Computed values

| crystal | symmetry | experiment | method | result |
|---|---|---|---|---|
| two-layer pseudowollastonite (CaSiO3) | - | refractive index = 1.61 (pseudowollastonite, at 589 nm, in the basal plane) | r2SCAN shifted to the HSE06 gap | index of refraction along b at a wavelength of 589 nm 1.63; real part of the refractive index at 589 nm with the electric field 5° off the a axis 1.63; refractive index at 589 nm approximately along c* 1.66 |
| 2H-CrS2 | P6_3/mmc | - | r2SCAN+rVV10 shifted to the HSE06 gap | n_⊥c (λ = 589 nm) 4.35; refractive index n_c at 589 nm 3.44 |
| IrRb3O2 | Pnnm | - | r2SCAN+rVV10 shifted to the HSE06 gap | refractive index along the a axis at 589 nm 2.05; index of refraction along b at a wavelength of 589 nm 2.10; refractive index n_c at 589 nm 2.15 |
| MnCd3Br8 | R-3m | - | r2SCAN+U+rVV10 shifted to the HSE06 gap | n_⊥c (λ = 589 nm) 2.05; refractive index n_c at 589 nm 2.00 |
| Rb2TlPaTe4 | P2/m | - | r2SCAN+rVV10 shifted to the HSE06 gap | refractive index at 589 nm approximately along c* 2.70; index of refraction along b at a wavelength of 589 nm 3.43; real part of the refractive index at 589 nm with the electric field 7° off the a axis 3.69 |
| EuLi2SiSe4 | I-42m | - | r2SCAN shifted to the HSE06 gap | n_⊥c (λ = 589 nm) 2.28; refractive index n_c at 589 nm 2.26 |
| NaBC4O8 | Cmcm | - | r2SCAN shifted to the HSE06 gap | refractive index along the a axis at 589 nm 1.51; index of refraction along b at a wavelength of 589 nm 1.76; refractive index n_c at 589 nm 1.48 |
| Rb2MoO4 | C2/m | - | r2SCAN shifted to the HSE06 gap | n(589 nm) at 37° from c 1.76; index of refraction along b at a wavelength of 589 nm 1.77; real part of the refractive index at 589 nm with the electric field 11° off the a axis 1.77 |
| PaSrK2Se4 | P2/m | - | r2SCAN+rVV10 shifted to the HSE06 gap | n(589 nm) at 37° from c 2.10; index of refraction along b at a wavelength of 589 nm 2.22; real part of the refractive index at 589 nm with the electric field 19° off the a axis 2.25 |
| Ti2InI6 | C2 | - | r2SCAN+U+rVV10 shifted to the HSE06 gap | real part of the refractive index at 589 nm with the electric field 34° off the a axis 2.24; n(589 nm) at 34° from c 2.35; index of refraction along b at a wavelength of 589 nm 2.45 |
| W2Gd2O9 | Cmcm | - | r2SCAN shifted to the HSE06 gap | refractive index along the a axis at 589 nm 2.38; index of refraction along b at a wavelength of 589 nm 2.29; refractive index n_c at 589 nm 2.34 |
| Pb2ReF8 | P-1 | - | r2SCAN+rVV10 shifted to the HSE06 gap | n(589 nm) at 13° from the b axis 1.78; real part of the refractive index at 589 nm with the electric field 46° off the a axis 1.80; n(589 nm) at 27° from c 1.81 |
| RuRbAsO6 | P312 | - | r2SCAN shifted to the HSE06 gap | n_⊥c (λ = 589 nm) 2.75; refractive index n_c at 589 nm 2.13 |
| Na3B6O10Br | Pnma | - | r2SCAN shifted to the HSE06 gap | refractive index along the a axis at 589 nm 1.59; index of refraction along b at a wavelength of 589 nm 1.61; refractive index n_c at 589 nm 1.57 |
| W3La2O12 | C2/c | - | r2SCAN shifted to the HSE06 gap | index of refraction along b at a wavelength of 589 nm 1.99; principal refractive index at 589 nm (axis close to the bc-plane normal) 2.02; n(589 nm) at 9° from c 2.05 |
| C13H20O6S | P-1 | - | r2SCAN+rVV10 shifted to the HSE06 gap | principal refractive index at 589 nm (axis close to the bc-plane normal) 1.62; n(589 nm) at 21° from the b axis 1.66; n(589 nm) at 15° from c 1.68 |
| ScGeTaO6 | P4_2nm | - | r2SCAN shifted to the HSE06 gap | n_⊥c (λ = 589 nm) 2.07; refractive index n_c at 589 nm 2.17 |
| ScNa3K3Br8 | R-3m | - | r2SCAN+rVV10 shifted to the HSE06 gap | n_⊥c (λ = 589 nm) 1.68; refractive index n_c at 589 nm 1.70 |
| Rb3CsI4 | Cmmm | - | r2SCAN+rVV10 shifted to the HSE06 gap | refractive index along the a axis at 589 nm 1.74; index of refraction along b at a wavelength of 589 nm 1.73; refractive index n_c at 589 nm 1.73 |
| Na3BaEu2BiSb2 | Amm2 | - | r2SCAN+rVV10 shifted to the HSE06 gap | refractive index along the a axis at 589 nm 3.10; index of refraction along b at a wavelength of 589 nm 3.11; refractive index n_c at 589 nm 2.88 |
| Ba4SrRu3O12 | P63mc | - | r2SCAN shifted to the HSE06 gap | n_⊥c (λ = 589 nm) 2.91; refractive index n_c at 589 nm 3.35 |
| MoCuO3F2 | P2_1/m | - | r2SCAN shifted to the HSE06 gap | refractive index at 589 nm approximately along c* 1.96; real part of the refractive index at 589 nm with the electric field 4° off the a axis 2.06; index of refraction along b at a wavelength of 589 nm 2.08 |
| 2H-TaSe2 | P6_3/mmc | - | r2SCAN+rVV10 shifted to the HSE06 gap | n_⊥c (λ = 589 nm) 2.94; refractive index n_c at 589 nm 2.78 |
| Zr2Np2O5Se2 | I4/mmm | - | r2SCAN shifted to the HSE06 gap | n_⊥c (λ = 589 nm) 2.55; refractive index n_c at 589 nm 2.54 |
| V3Mn3Ag2O12 | C2/c | - | r2SCAN+U shifted to the HSE06 gap | n(589 nm) at 25° from c 2.26; index of refraction along b at a wavelength of 589 nm 2.34; real part of the refractive index at 589 nm with the electric field 47° off the a axis 2.90 |
| Ca2P2O7 | C2/m | Ca2P2O7 (phase not stated): refractive index = 1.624 (at 589 nm, in the basal plane) | r2SCAN shifted to the HSE06 gap | n(589 nm) at 17° from c 1.60; real part of the refractive index at 589 nm with the electric field 27° off the a axis 1.62; index of refraction along b at a wavelength of 589 nm 1.63 |
| BiNa2Rb | Pmmn | - | r2SCAN+rVV10 shifted to the HSE06 gap | refractive index along the a axis at 589 nm 3.64; index of refraction along b at a wavelength of 589 nm 3.22; refractive index n_c at 589 nm 3.56 |
| Ca6Bi3As | P21/c | - | r2SCAN+rVV10 shifted to the HSE06 gap | real part of the refractive index at 589 nm with the electric field 9° off the a axis 3.80; index of refraction along b at a wavelength of 589 nm 4.05; refractive index at 589 nm approximately along c* 4.09 |
| Hf2ON2 | I4/mmm | - | r2SCAN shifted to the HSE06 gap | n_⊥c (λ = 589 nm) 2.37; refractive index n_c at 589 nm 2.05 |
| Ni6OF11 | Amm2 | - | r2SCAN+U shifted to the HSE06 gap | refractive index along the a axis at 589 nm 1.67; index of refraction along b at a wavelength of 589 nm 1.57; refractive index n_c at 589 nm 1.70 |
| AgRbF4 | I4/mcm | - | r2SCAN shifted to the HSE06 gap | n_⊥c (λ = 589 nm) 1.58; refractive index n_c at 589 nm 1.72 |
| Sr2InReO6 | P21/c | - | r2SCAN shifted to the HSE06 gap | refractive index at 589 nm approximately along c* 0.82; index of refraction along b at a wavelength of 589 nm 0.87; real part of the refractive index at 589 nm with the electric field 9° off the a axis 1.42 |